Within DFT-r2SCAN, La3YGa4 [P4/mmm] is found to have a density of states within about 0.4 eV of the Fermi level of 0.546 states/eV per atom. The point defect As_Ge (site 3 of 3) in ScMn6Ge6 [P6/mmm] (site fraction 1/18) was studied in DFT-r2SCAN, where its density of states within about 0.4 eV of the Fermi level equals 0.384 states/eV per atom, its spin polarisation near the Fermi level equals -10.70 %, its net spin moment of the cell equals 38.22 μB and its largest spin moment on one atom equals 2.475 μB. The neutral point defect Xe_i in Sr2PtZn7 [P-4m2] (calculated in a cell of 30 atoms) was studied in DFT-HSE06, where its density of states within about 0.4 eV of the Fermi level equals 0.368 states/eV per atom. Within HSE12s, the point defect Fe_Mo in TaMo2 [I4/mmm] (site fraction 1/18) is found to have a density of states within about 0.4 eV of the Fermi level of 0.415 states/eV per atom, a spin polarisation near the Fermi level of 9.10 %, a net spin moment of the cell of 1.645 μB and a largest spin moment on one atom of 3.469 μB.